Simulation summary

Ni2Si in Pnma, -1% uniaxial strain along [010]; r²SCAN; longest Si–X distance (X = first-shell neighbor) 2.728 Å; average strain perpendicular to the loading direction 0.415 %
CuSiO3 in Pmma, orthorhombic; r²SCAN+D3(BJ) (remark: not the ground state); longest Si–X distance (X = first-shell neighbor) 1.663 Å
WSi2 in Pnma, +1.6% biaxial strain in the (001) plane; r²SCAN; longest Si–X distance (X = first-shell neighbor) 2.994 Å; strain perpendicular to the (001) plane -0.660 %